{"compound": "NH2/NH-terminated β-Si3N4(0001) (6.0 NH2 nm⁻², 6.0 NH nm⁻²)", "system": "gain peak (mostly the N-H stretch of hydrogen-bonded NH2 bonded to Hf and Si) in the infrared difference spectrum (after less before, reacting groups only, field normal to the surface, 20 cm-1 line width) of the step N-H* + Hf(OMe)4 → N-Hf(OMe)3* + MeOH, cell area 1.5 nm²", "method": "r2SCAN+rVV10", "remark": "not checked against measurements; the product may have lower forms", "IR intensity gained per cell (single-line equivalent at equal height) [km/mol]": 29}
{"compound": "a-SiO2 with 4.1 surface OH sites per nm²", "system": "gain peak (mostly the symmetric C-H stretch of CH3 bonded to O) in the infrared difference spectrum (after less before, reacting groups only, field normal to the surface, 20 cm-1 line width) of the step O-H* + Si(nPr)(OMe)3 → O-Si(nPr)(OMe)2* + MeOH, cell area 1.5 nm²", "method": "r2SCAN+rVV10", "remark": "not checked against measurements; one small patch, and a learned potential made the glass; the product may have lower forms", "IR intensity gained per cell (single-line equivalent at equal height) [km/mol]": 45}
{"compound": "Si(001)-2x1 with a chemisorbed H layer", "system": "gain peak (mostly the Ge-H stretch of GeH bonded to B, Ge and two Si) in the infrared difference spectrum (after less before, reacting groups only, field normal to the surface, 20 cm-1 line width) of the step BH3(g) + H* → BH2* + H2(g) (at a surface Ge atom next to Ge), cell area 2.4 nm²", "method": "r2SCAN+rVV10", "remark": "not checked against measurements; this method's intensities are noisy on Si and Ge, and weak ones by twofold or more; the product may have lower forms", "IR intensity gained per cell (single-line equivalent at equal height) [km/mol]": 14}
{"compound": "hydroxylated α-Al2O3(0001) (15.3 bridging OH/nm²)", "system": "gain peak (mostly the O-C stretch of CH3 bonded to O; the lower in wavenumber of 2 such) in the infrared difference spectrum (after less before, reacting groups only, field normal to the surface, 20 cm-1 line width) of the step O-H* + Hf(OMe)4 → O-Hf(OMe)3* + MeOH, cell area 1.4 nm²", "method": "r2SCAN+rVV10", "remark": "not checked against measurements; the product may have lower forms", "IR intensity gained per cell (single-line equivalent at equal height) [km/mol]": 69}
{"compound": "adsorbate-free monoclinic HfO2(-111)", "system": "gain peak (mostly the antisymmetric deformation of CH3 bonded to N; the lower in wavenumber of 2 such) in the infrared difference spectrum (after less before, reacting groups only, field normal to the surface, 20 cm-1 line width) of the step SiMe3(NMe2) → SiMe3* + NMe2*, cell area 1.3 nm²", "method": "r2SCAN+rVV10", "remark": "not checked against measurements; the product may have lower forms", "IR intensity gained per cell (single-line equivalent at equal height) [km/mol]": 1.5}
{"compound": "Ge(100)-(2×1) with the dangling bond of each dimer atom saturated by H", "system": "gain peak (mostly the symmetric C-H stretch of CH3 bonded to Si) in the infrared difference spectrum (after less before, reacting groups only, field normal to the surface, 20 cm-1 line width) of the step Ge-H* + SiMe3(NMe2) → Ge-SiMe3* + HNMe2, cell area 1.3 nm²", "method": "r2SCAN+rVV10", "remark": "not checked against measurements; this method's intensities are noisy on Si and Ge, and weak ones by twofold or more; the product may have lower forms", "IR intensity gained per cell (single-line equivalent at equal height) [km/mol]": 5.2}